DFT results

harmonic transition-state theory on RPBE//rev-vdW-DF2 gives the elementary step TiHI3* + H* ⟶ TiI3* + H2* on Al-terminated γ-phase TiAl(110) (remark: the saddle is only one stage's, and another may be higher; a lower path, on which other bonds change too, may exist; DFT didn't follow the whole path) a log10 of the forward rate constant in s⁻¹ (200 °C, per site at unit coverages) of -0.4, a log10 of the forward rate constant in s⁻¹ (300 °C, per site at unit coverages) of 2.1, a log10 of the forward rate constant in s⁻¹ (400 °C, per site at unit coverages) of 3.8 and a log10 of the backward rate constant in s⁻¹ (300 °C, per site at unit coverages) of 5.0.
harmonic transition-state theory on optB88-vdW//rev-vdW-DF2 gives the reaction SiH* → H* + Si* on W(110) (remark: the same calculation in rev-vdW-DF2 missed its lab check on barriers; the saddle is mainly another motion than the bond's breaking) a log10 of the forward rate constant in s⁻¹ (200 °C) of 9.8, a log10 of the forward rate constant in s⁻¹ (300 °C) of 10.4, a log10 of the forward rate constant in s⁻¹ (400 °C) of 10.8 and a log10 of the backward rate constant in s⁻¹ (300 °C, per site at unit coverages) of 7.8.
harmonic transition-state theory on r2SCAN+rVV10//rev-vdW-DF2 predicts that the surface reaction CHCHCH(ads) + O(ads) → CHCHC(ads) + OH(ads) on Rh(211) (remark: the same calculation in rev-vdW-DF2 missed its lab check on barriers; the slab's lower magnetic state isn't used) has a log10 of the forward rate constant in s⁻¹ (200 °C, per site at unit coverages) of 2.1, a log10 of the forward rate constant in s⁻¹ (300 °C, per site at unit coverages) of 4.0, a log10 of the forward rate constant in s⁻¹ (400 °C, per site at unit coverages) of 5.3 and a log10 of the backward rate constant in s⁻¹ (300 °C, per site at unit coverages) of -2.5.
harmonic transition-state theory on r2SCAN+rVV10//rev-vdW-DF2 gives the surface reaction CHCCHCHCC(ads) + O(ads) → CCCHCHCC(ads) + OH(ads) on Mo(111) (remark: the same calculation in rev-vdW-DF2 missed its lab check on barriers) a log10 of the forward rate constant in s⁻¹ (200 °C, per site at unit coverages) of 0.2, a log10 of the forward rate constant in s⁻¹ (300 °C, per site at unit coverages) of 2.4, a log10 of the forward rate constant in s⁻¹ (400 °C, per site at unit coverages) of 4.0 and a log10 of the backward rate constant in s⁻¹ (300 °C, per site at unit coverages) of 5.2.
harmonic transition-state theory on optB88-vdW//rev-vdW-DF2 predicts that hydrogen transfer to the surface (Si3H8* → SiH3SiH2SiH2* + H*) on Si-terminated CoSi2(111) with an initial Si adatom density of 16.1 nm⁻² (1.12 nm² cell) (remark: the same calculation in rev-vdW-DF2 missed its lab check on clean surfaces' barriers) has a log10 of the forward rate constant in s⁻¹ (200 °C) of 6.1, a log10 of the forward rate constant in s⁻¹ (300 °C) of 7.2, a log10 of the forward rate constant in s⁻¹ (400 °C) of 7.9, a log10 of the backward rate constant in s⁻¹ (300 °C, per site at unit coverages) of -0.1 and a log10 of the reaction probability per collision from the gas (300 °C) of -4.4.
harmonic transition-state theory on r2SCAN+rVV10//rev-vdW-DF2 predicts that the decomposition of surface-bound CCCCC to surface-bound CCC and C2 on silicon-terminated NiSi2(111) (remark: the same calculation in rev-vdW-DF2 missed its lab check on barriers; the surface itself rearranges) has a log10 of the forward rate constant in s⁻¹ (200 °C) of -2.0, a log10 of the forward rate constant in s⁻¹ (300 °C) of 0.4, a log10 of the forward rate constant in s⁻¹ (400 °C) of 2.2 and a log10 of the backward rate constant in s⁻¹ (300 °C, per site at unit coverages) of 5.1.
harmonic transition-state theory on RPBE//rev-vdW-DF2 gives Al(CH3)ClF* dissociation into AlClF* and CH3* on the Al/Ir-terminated IrAl(110) surface (remark: an earlier saddle may be higher) a log10 of the forward rate constant in s⁻¹ (200 °C) of 9.2, a log10 of the forward rate constant in s⁻¹ (300 °C) of 9.9, a log10 of the forward rate constant in s⁻¹ (400 °C) of 10.3, a log10 of the backward rate constant in s⁻¹ (300 °C, per site at unit coverages) of 7.7 and a log10 of the reaction probability per collision from the gas (300 °C) of 0.0.
harmonic transition-state theory on optB88-vdW//rev-vdW-DF2 predicts that the reaction N2H4* → 2 NH2* on Ir(111) precovered with 1.9 (MeCp) per nm² (1.61 nm² cell) (remark: the same calculation in rev-vdW-DF2 missed its lab check on clean surfaces' barriers) has a log10 of the forward rate constant in s⁻¹ (200 °C) of 9.4, a log10 of the forward rate constant in s⁻¹ (300 °C) of 9.8, a log10 of the forward rate constant in s⁻¹ (400 °C) of 10.2 and a log10 of the backward rate constant in s⁻¹ (300 °C, per site at unit coverages) of 1.6.